First-principles data

Formula & Symmetry & Theory & Result \\
\hline
tetragonal Y2MoC2 & P42/mnm & r2SCAN meta-GGA & field gradient Vzz (Y) -13.6 ×10²¹ V/m²; field gradient's asymmetry (Y) 0.05; field gradient Vzz (Mo) -8.58 ×10²¹ V/m²; field gradient's asymmetry (Mo) 0.13; quadrupole coupling size (Mo) 4.57 MHz; highest NQR line (Mo) 1.37 MHz \\
tetragonal Ca2Ni4RhAs3 & P-4m2 & r2SCAN meta-GGA & field gradient Vzz (Ca) -0.67 ×10²¹ V/m²; field gradient's asymmetry (Ca) 0.50; quadrupole coupling size (Ca) 0.664 MHz; highest NQR line (Ca) 0.139 MHz; field gradient Vzz (Rh) 1.87 ×10²¹ V/m²; field gradient's asymmetry (Rh) 0.00 \\
rhombohedral Y6AsO12 & R-3 & r2SCAN meta-GGA & field gradient Vzz (Y) -9.45 ×10²¹ V/m²; field gradient's asymmetry (Y) 0.45; field gradient Vzz (As) 1.68 ×10²¹ V/m²; field gradient's asymmetry (As) 0.00; quadrupole coupling size (As) 12.6 MHz; highest NQR line (As) 6.31 MHz \\
orthorhombic LaAuTe2 & Pbcm & r²SCAN+rVV10 & field gradient Vzz (La) -4.59 ×10²¹ V/m²; field gradient's asymmetry (La) 0.38; quadrupole coupling size (La) 22.9 MHz; highest NQR line (La) 4.83 MHz \\
Y4SbTe3 & I4/mmm & r²SCAN+rVV10 & field gradient Vzz (Sb) -3.75 ×10²¹ V/m²; field gradient's asymmetry (Sb) 0.00; quadrupole coupling size (Sb) 49.2 MHz; highest NQR line (Sb) 14.8 MHz \\
Ti2Pt9Ga & P4/mmm & r2SCAN meta-GGA & field gradient Vzz (Ti) 0.14 ×10²¹ V/m²; field gradient's asymmetry (Ti) 0.00; quadrupole coupling size (Ti) 0.849 MHz; highest NQR line (Ti) 0.182 MHz; field gradient Vzz (Ga) 0.69 ×10²¹ V/m²; field gradient's asymmetry (Ga) 0.00 \\
Rh2VSi & Cmcm & r2SCAN meta-GGA & field gradient Vzz (Si) 3.84 ×10²¹ V/m²; field gradient's asymmetry (Si) 0.45 \\
orthorhombic Sr2YCu3O7 & Pmmm & r2SCAN meta-GGA & field gradient Vzz (Sr) 5.31 ×10²¹ V/m²; field gradient's asymmetry (Sr) 0.86; quadrupole coupling size (Sr) 39.2 MHz; highest NQR line (Sr) 6.12 MHz; field gradient Vzz (Y) -3.69 ×10²¹ V/m²; field gradient's asymmetry (Y) 0.27 \\